According to HSE06, the (010) surface plane of monoclinic In2Ga3N3As2 (#8) (film thickness 5.4 Å) has an electron affinity of 4.15 eV.
According to r2SCAN+rVV10, Cl incorporated on the O sublattice (site 2 of 2) in a sheet of CoSb2O3Br2 (1 out of 12) (remark: not the ground state; doubtful) has an electron affinity of 3.97 eV.
At the r2SCAN-L level, a 2D slab of monoclinic IrSnS4 (#10) (2-layer-thick film) shows an electron affinity of 5.24 eV.
At the r2SCAN+rVV10 level, Cl incorporated on the O sublattice (next to 2 Mn and 1 Pd) in a sheet of MnPdO4 (1 out of 24) (remark: not the ground state; doubtful) shows an electron affinity of 6.27 eV.